DFT results

interstitial O near the Si(110)/SiO2 interface (0.3 Å into the Si from interface 1, bonded to 3 Si at charge +2, bonded to 2 Si at charge 0) was studied in r²SCAN (remark: one site in one model; one charge is only metastable; its depth differs with its charge; the same calculation in HSE06 missed its lab check), where its thermodynamic charge-state transition energy (+2/+1) from the top of the silicon valence band equals -0.19 eV, its thermodynamic charge-state transition energy (+2/0) from the top of the silicon valence band equals -0.94 eV and its thermodynamic charge-state transition energy (+1/0) from the top of the silicon valence band equals -1.68 eV.